Simulation summary

Formula  Case  Theory  Mean wurtzite u value
Lu-doped wurtzite GaN with Lu on 33.3% of cation sites  film orientation (0001), +3% biaxial strain, Ga$_{32}$Lu$_{16}$N$_{48}$ simulation cell, one quasi-random structure  r2SCAN+rVV10  0.4029
Be-doped wurtzite ZnO with Be on 25% of cation sites  film orientation (0001), -1% biaxial strain, Zn$_{36}$Be$_{12}$O$_{48}$ simulation cell, one quasi-random structure  r2SCAN+rVV10  0.3760